Simulation summary

DFT-LDA gives Li6CdCl8 (#225) (lattice fixed to that of Li6MgCl8) a mean NN distance of 2.496 angstrom and a mean Cd-site bond distance (CN = 6) of 2.557 angstrom.

DFT (PBEsol) gives CdAl2Se2Te2 (#5) a directional harmonic mean hole mass ⟨1/mh*⟩⁻¹ of 0.311 mₑ, a Hill-averaged shear modulus GH of 18.38 GPa and an isotropic Young's modulus in the Voigt–Reuss–Hill (VRH) scheme of 46.65 GPa.